Simulation summary

MACE-MPA-0 (machine-learned potential) gives monoclinic K₂HSBr (P2₁/m, monoclinic) (remark: without LO-TO splitting) a highest-frequency Γ mode without LO–TO splitting of 2509 1/cm.
HISS gives the (11-20) surface of LaAgSeTe (R-3m) (9.5 Å film) a calculated Eg of 2.62 eV.
optB88-vdW gives the (100) surface of tetragonal SrRhGa (P4/nmm, tetragonal) (t_film = 17.4 Å) a N(E) within ~0.2 eV of EF of 0.496 states/eV per atom.
r2SCAN+rVV10 predicts that monoclinic ordered Mg₀.₂Cd₀.₈Se₀.₄Te₀.₆ (Cm, monoclinic) has an electron effective mass of 0.11 m₀.
LDA predicts that rhombohedral ordered W₀.₆Mo₀.₄ (R-3m, rhombohedral) has a N(E) within ~0.2 eV of EF of 0.511 states/eV per atom.
PBEsol+DMFT predicts that Cu substituting for Mg in wolframite-type MgWO4 (P2/c) (25% Cu) has a highest long-lived on-site d-electron moment in the paramagnetic (PM) phase of 0.932 μB and a maximum instantaneous local moment of a d shell of 0.981 μB.
r2SCAN gives Al substituting for B (3-fold site) in YNiB4 (I4/mmm) (1 in 16) an a of 7.604 Å, a c lattice constant of 8.738 Å, a mean dopant–neighbour distance over the 3 closest atoms of 2.031 Å and a change in cell volume per atom of 5.247 %.
r2SCAN+D3(BJ) predicts that Y4InSeS2 (I-4m2) has a N(E) within ~0.4 eV of EF of 0.269 states/eV per atom and a mixing energy relative to Y₄InSe₃ and Y₄InS₃ in the I4/mmm structure of 3.131 meV/atom.